- YCuTe2(10-10) (P63mc): r2SCAN+rVV10 ionization potential 5.03 eV